First-principles data

formula	case	method	remark	minimum energy thermochemically required for the reaction at 0 K [eV]
the gas-phase ion-pair formation e⁻ + ZrBr3 → ZrBr2⁺ + Br⁻ + e⁻	-	CCSD(T)//ωB97X-D3(BJ)	not checked against measurements	8.49
gas-phase dissociative electron attachment e⁻ + InCl2(NEt2) → InCl2⁻ + NEt2	-	B2GP-PLYP-D3(BJ)//ωB97X-D3(BJ)	not checked against measurements	-0.91
gas-phase ion-pair formation e⁻ + Hf(NMe2)(OH)2 → Hf(NMe2)(OH)⁺ + OH⁻ + e⁻	-	PBE0-D3(BJ)//ωB97X-D3(BJ)	not checked against measurements	9.81
the gas-phase ion-pair formation e⁻ + CuCp(py) → CuCp⁻ + pyridine⁺ + e⁻	py: pyridine	r2SCAN-D4//ωB97X-D3(BJ)	not checked against measurements; a structure keeps a stray imaginary mode	9.72
electron-induced loss of a singly charged chlorine cation from gas-phase TiCl₂Br₂ leaving neutral TiClBr₂ and 2 free electrons	-	CCSD(T)//ωB97X-D3(BJ)	not checked against measurements; some of this molecule's thresholds have a large triples correction	16.89
reaction WF₄Cl₂(g) + e⁻ → WF₄Cl⁺(g) + Cl(g) + 2e⁻	-	ωB97M-V//ωB97X-D3(BJ)	not checked against measurements	11.75
gas-phase dissociative electron attachment e⁻ + GaH3(PMe3) → GaH3⁻ + PMe3	-	r2SCAN-D4//ωB97X-D3(BJ)	not checked against measurements	0.69
electron-induced loss of a singly charged chlorine cation from gas-phase NbCl₄(NCO) leaving neutral NbCl₃(NCO) and 2 free electrons	-	PBE0-D3(BJ)//ωB97X-D3(BJ)	not checked against measurements	15.97
the gas-phase dissociative electron attachment e⁻ + GeCl3Br → GeCl3⁻ + Br	-	r2SCAN-D4//ωB97X-D3(BJ)	not checked against measurements	-0.59
the gas-phase dissociative electron attachment e⁻ + AlH2(AsH3) → AlH(AsH3) + H⁻	-	r2SCAN-D4//ωB97X-D3(BJ)	not checked against measurements	1.89
the gas-phase dissociative ionization e⁻ + MoOCl → MoO + Cl⁺ + 2 e⁻	-	r2SCAN-D4//ωB97X-D3(BJ)	not checked against measurements	17.75
gas-phase dissociative ionization e⁻ + Sn(CH2tBu)Cl3 → SnCl3⁺ + CH2tBu + 2 e⁻	-	PBE0-D3(BJ)//ωB97X-D3(BJ)	not checked against measurements	11.47
the gas-phase ion-pair formation e⁻ + NEtMe2 → NEtMe⁺ (rearranged) + CH3⁻ + e⁻	parent molecule: ethyldimethylamine	ωB97M-V//ωB97X-D3(BJ)	not checked against measurements	8.37
the gas-phase dissociative electron attachment e⁻ + FeCp(OH) → Fe(OH)⁻ + Cp	-	B2GP-PLYP-D3(BJ)//ωB97X-D3(BJ)	not checked against measurements	2.51
the gas-phase dissociative ionization e⁻ + SiCl2(py) → SiCl(py) + Cl⁺ + 2 e⁻	py: pyridine	r2SCAN-D4//ωB97X-D3(BJ)	not checked against measurements	16.92
reaction CHClBrI(g) + e⁻ → CHClBr⁺(g) + I(g) + 2e⁻	-	CCSD(T)//ωB97X-D3(BJ)	-	10.05